Computed values

ZrTiN2 in P-6m2, V_Ti^×, periodic cell with 36 atoms | DFT-PBEsol | electronic DOS in a window of about ±0.4 eV centered on the Fermi energy 0.310 states/eV per atom
CuO (cupric oxide) in P42/mmc, Ag_Cu, 12.5% Ag doping | DFT-PBE (remark: doubtful: the average over energy may be far from the value at the Fermi level itself, and can even change the other way) | electronic DOS in a window of about ±0.4 eV centered on the Fermi energy 0.567 states/eV per atom